Calculated properties

HSE06 predicts that Al6Mg4O12Se (I-43m, #217) has a calculated least direct gap of 5.05 eV.
GGA-PBEsol gives AgPt5Si(111) surface (P4/mmm, #123) a surface energy of 1.7 J/m².
r²SCAN predicts that Cr4AlCuS8 (F-43m, #216) has a bulk modulus of 98 GPa.
r²SCAN gives RhNi2Zr (Cmcm, #63) a largest atomic moment of 0.37 μB, a magnetisation of 0.15 T, a size of the spin polarisation at Fermi level of 73 % and a lead of parallel spins over the best other order of 12 meV per magnetic atom.
r²SCAN gives TaHfGe(001) surface (I4/mmm, #139) an adsorption energy of whole H2 in r2SCAN of -0.29 eV.
r²SCAN gives Hf3Co (Cmcm) a formation energy of -0.2 eV per atom.
r²SCAN gives the (116) surface of ZrTi3Sb2 (I4mm) a surface energy of 1.4 J/m².
r2SCAN+D4 predicts that Sb3AsTe6 (Cm, #8) has a density of 6.26 g/cm³ and an energy above competing phases of 8 meV/atom.
r²SCAN predicts that Ni2Fe3 (I4/mmm, #139) has a volume of 11 Å³ per atom.
r2SCAN+U ΔSCF, scaled to measurement gives LaYSiO4CN2 (P2_1/c, #14) (site: Y) (remark: in a strongly distorted host) an estimated energy of Ce³⁺'s lowest 4f-5d absorption of 3.66 eV.
r2SCAN+rVV10 predicts that ordered Mg0.5Zn0.5Te0.5Se0.5 (R3m, #160) has a volume of 27 Å³ per atom.
r2SCAN+rVV10 gives YSb3Te6 (R3m, #160) (elements: metals) an energy of the cheapest swap of two unlike atoms of -0.24 eV.
r²SCAN predicts that Al2Ag10Ca (C2/m, #12) has a net magnetic moment of 0.0 μB per atom.
r²SCAN predicts that Mg3Au6In (P21/m) has a volume of 18 Å³ per atom.
r²SCAN gives Cu7Ho3Si4 (C2/m, #12) (remark: 4f moments left out) a net magnetic moment of 0.0 μB per atom.
r²SCAN gives Au7Zn (Fm-3m) a volume of 17 Å³ per atom.
r²SCAN predicts that Lu11Y12PdO48 (Cm, #8) has a bulk modulus of 163 GPa.
r²SCAN gives Co3ScP2 (C2/m, #12) a bulk modulus of 207 GPa.
r²SCAN predicts that Al4CoFe2(321) surface (I4/mmm, #139) has a surface energy of 1.9 J/m².
r²SCAN gives CuSc2Si2 (C2/m, #12) a mean energy of a set of vacancies of 1.73 eV.
GGA-PBEsol gives the (001) surface of orthorhombic SrSnO3 (Pnma) a surface energy of 1.3 J/m².
an optimally tuned hybrid with spin-orbit coupling predicts that GeSiTe3 (P2_1/c, #14) has a calculated band gap of 1.9 eV.
r2SCAN+rVV10 gives Pd2AuGa (I4/mmm) a net magnetic moment of 0.0 μB per atom.
r2SCAN+rVV10 gives Zn2Cu3La2 (Cmcm, #63) a volume of 19 Å³ per atom.